Calculated properties

ωB97X-D3(BJ) predicts that the gas-phase oxidative addition Pt(PF3)3 + SiH4 → PtH(SiH3)(PF3)3 has a reaction entropy at 298 K and 1 bar of -160.1 J/(mol K) and a zero-point contribution to the reaction enthalpy of 8.5 kJ/mol.

DFT (PBEsol) gives the Mn(Co) defect in fluorite-type cobalt disilicide (remark: not checked against measurements) an isotropic principal value of the elastic dipole (positive if it expands the crystal) of 3.9 eV.

hybrid DFT (HSE06) predicts that a nearest-neighbor P(Si)–H(i) pair in beta-silicon nitride (charge +1, spin 1/2, about C1 symmetry, nucleus: N with 3 Si at 1.73 to 1.75 Å, 2.41 Å from the atom with the most spin) (remark: this charge is never the stable one) has a principal ¹⁴N hyperfine value (smallest in size) of 2.79 MHz, a principal ¹⁴N hyperfine value (middle in size) of 2.81 MHz, a principal ¹⁴N hyperfine value (largest in size) of 11.3 MHz and a core-polarization part of the isotropic ¹⁴N hyperfine coupling of -2.59 MHz.

ωB97M-V/SMD//B3LYP-D4 gives the aqueous Si(OH)3-C(SiH3)3 + H2O reaction (Si–C cleavage, cluster model of SiC or SiCO) (neat H₂O, direct path not via an adduct, 3 added explicit H₂O) (remark: this method missed its lab check) an electronic energy of the reactant complex relative to the separated reactants of -40.5 kJ/mol, an electronic energy of the transition state relative to the separated reactants (Si-O forms, Si-C breaks and 4 H transfers) of 72.7 kJ/mol and an electronic energy of the product complex relative to the separated reactants of -106.1 kJ/mol.

scalar-relativistic ωB97M-V gives an isolated Li⁰–Zr⁰ atom pair (lowest state found, E(AB) − E(A) − E(B)) (remark: not checked against measurements) an interaction energy (0.8 Å apart) of 70.25 eV, an interaction energy (0.9 Å apart) of 45.95 eV, an interaction energy (1 Å apart) of 30.02 eV, an interaction energy (1.1 Å apart) of 19.54 eV, an interaction energy (1.2 Å apart) of 12.74 eV and an interaction energy (1.3 Å apart) of 8.391 eV.

r2SCAN-D4//ωB97X-D3(BJ) gives the gas-phase dissociation GeH3(OSiMe3) → GeH2(OSiMe3) + H (remark: not checked against measurements) a bond dissociation energy at 0 K of 3.39 eV.

rev-vdW-DF2//r2SCAN+rVV10 gives the reaction Sb (adatom) + As (top layer) → Sb (top layer) + As (adatom) (an adatom's exchange into the top layer) on clean Si(001)-(2×1) with a top layer of As (A = 2.36 nm² per surface cell) (remark: not checked against measurements; a lower path may exist) an activation barrier of 1.32 eV and a reverse barrier of 0.21 eV.

DFT (r2SCAN) gives a Zn atom (bonded to 4 O; to 5 O without the defect; 2.11 Å from the defect) at an O vacancy (charge 0; the missing O was bonded to 1 Ga and 3 Zn; nearest metals Zn at 2.1 Å, Zn at 2.1 Å, Zn at 2.5 Å, Ga at 2.6 Å and Ga at 3.1 Å) in amorphous phase of In-Ga-Zn-O with 1:3:6 cation stoichiometry (remark: such values missed their lab check; a learned potential made the glass) a quadrupole coupling C_Q of ⁶⁷Zn of 22.6 MHz and a field-gradient asymmetry η of 0.59.

hybrid DFT (HSE06) predicts that the Se(O) defect in IGZO (space group No. 10) (Ga and Zn ordered in rows, charge +1, spin 1/2, on the O site with 2 Ga and 2 Zn at a mean 2.03 Å, about Cs symmetry, nucleus: Ga with 3 O at 1.81 to 1.88 Å and 1 Se at 2.33 Å, 2.33 Å from the atom with the most spin, mean of 2 alike) (remark: this charge is never the stable one; the sign means little, as η is near 1) has a quadrupole coupling eQVzz/h of ⁶⁹Ga of 29.8 MHz and a field-gradient asymmetry η of 0.99.

rev-vdW-DF2 predicts that 2-atom W cluster on clean Ge(100), p(2×2) asymmetric-dimer reconstruction (lowest-energy configuration found, surface reaction allowed) (remark: the same calculation in r2SCAN+rVV10 missed its lab check; may include a change of the surface itself; an atom lies within the surface; it reacts with the surface, and a lower structure may well be missing) has a binding energy per atom against isolated adatoms (positive if bound) of 0.32 eV, an energy per atom relative to the bulk metal of 2.31 eV and a binding energy per atom against free atoms (positive if bound) of 6.42 eV.

r2SCAN + Landauer transport gives the Σ7 (41-50) twin boundary in WC-type TaN (remark: this method missed its lab check on pure metals' clean boundaries; a lower structure may exist; sensitive to the cell, as the crystal has few channels) a specific resistance of 118 fΩ m², a mean electron reflection probability of 80.4 % and a Landauer conductance per area of 0.006829 ×10¹⁵ S/m².

one-shot HSE06 on r2SCAN+rVV10 orbitals and geometries predicts that an unsupported 5-cation-layer Hf0.5Zr0.5O2 (101) slab cleaved from the monoclinic P21/c phase (layered order with Hf and Zr each on every other plane, no surface passivation) (remark: not checked against measurements; the k-mesh can miss a band edge) has an electron affinity (from the bulk band edge, face with the higher vacuum level) of 2.58 eV and an electron affinity (from the bulk band edge, face with the lower vacuum level) of 1.89 eV.

r2SCAN-D4//ωB97X-D3(BJ) predicts that the gas-phase dissociative ionization e⁻ + ZrCl4(OMe2) → ZrCl3(OMe2)⁺ + Cl + 2 e⁻ (remark: not checked against measurements) has a thermochemical threshold energy at 0 K of 10.67 eV.

hybrid DFT (HSE06) predicts that Mo on Hf's site in monoclinic HfO2 (space group P21/c) (net spin 2 μB at charge 0 and 3 μB at charge -1) has a mass-weighted displacement ΔQ between the charge states (0/-1) of 3.05 amu^½ Å and a largest displacement of an atom between the charge states (0/-1) of 0.30 Å.

BEEF-vdW on rescaled rev-vdW-DF2 geometries predicts that substitutional Zr on one Al site 2.8 Å below the Al-terminated RuAl(100) surface (remark: the same calculation in rev-vdW-DF2 missed its lab check on pure metals) has a substitution energy (Zr taken from solid Zr, Al returned to solid Al) of 0.06 eV and a segregation energy (from the like site 5.8 Å deep, negative if this site is favored) of 0.12 eV.

RPBE at r2SCAN's lattice gives a nearest-neighbor C(Al)–Vac(O) pair in alpha-aluminium oxide (space group No. 167) (defect charge +1, C1 point symmetry) a mean distance from C to 2 O neighbours (for the defect's C) of 1.345 Å.